Q: What does DD-r2SCANH give for a neutral sulfur monovacancy in Li3TaSSe3 (R3m, rhombohedral) (32-atom host supercell)?
A: The theoretical largest energy gap near the Fermi level is 3.462 eV and the theoretical E_LUMO − E_HOMO is 3.462 eV.

Task: estimate the r2SCAN result for the (11-20) face of AuCu2Sn3 intermetallic (R-3, rhombohedral) (10.9 Å thick layer).
Answer: WF 4.42 eV

Task: estimate the HISS result for a freestanding sheet of CrS2 (chromium sulfide) (R3m, rhombohedral) (4 layers thick) (remark: doubtful).
Answer: VBM depth below vacuum 6.48 eV

Task: estimate the PET-OMat-S (machine-learned potential) result for a neutral sodium monovacancy in NaMoCl6 (sodium molybdenum chloride) (R-3, rhombohedral) (32-atom cell, μ_i = μ_i(pure element)).
Answer: defect formation energy 2.96 eV

Task: estimate the SG4 result for the (010) surface of Pt3SSe3Te2 (Cm) (7.8 Å film).
Answer: WF 4.95 eV

Task: estimate the r2SCAN result for tellurium at the phosphorus position (site 3 of 3) in Al3NP2 (P-4m2, tetragonal) (1/16 substitution).
Answer: lattice constant a 3.635 Å, cell parameter along the c axis 15.22 Å, average of the 4 shortest interatomic distances from the doping site 2.573 Å and relative change in volume per atom 1.480 %

Q: What does r2SCAN give for germanium at the gallium position in Sc3GaCN (P-3m1, trigonal) (1/6 substitution)?
A: The density of states within about 0.4 eV of the Fermi energy is 0.490 states/eV per atom.

Q: What does r2SCAN give for lead at the silver position in FeAgCuO4 (iron silver copper oxide) (C2/c, monoclinic) (1/4 substitution)?
A: The density of states within about 0.4 eV of the Fermi energy is 0.304 states/eV per atom, the electron spin polarization in an energy window around E_F is -37.46 %, the total spin moment m_s of the cell is 10.95 μ_B and the maximum local spin moment is 2.211 μ_B.

Task: estimate the PET-MAD-S 1.6 (machine-learned potential) result for a neutral scandium monovacancy in MgScRh4 intermetallic (F-43m, cubic) (24-atom cell, μ_i = μ_i(pure element)).
Answer: defect formation energy 4.59 eV

Task: estimate the BLYP result for the (001) face of Sc3Zn4Al2 intermetallic (C2/m, monoclinic) (21.8 Å thick layer) (remark: doubtful: it includes the strain energy of another functional's geometry).
Answer: E_surf 1.00 J/m2

Task: estimate the OFR2 result for neutral antisite platinum on the iridium sublattice (next to 10 Ir and 2 Pt) in Ir7Pt intermetallic (Fm-3m, cubic) (32-atom host supercell).
Answer: density of states within about 0.4 eV of the Fermi energy 1.103 states/eV per atom

Task: estimate the r2SCAN result for Ca2ZnGa6 intermetallic (C2/m, monoclinic).
Answer: formation enthalpy -0.35 eV/atom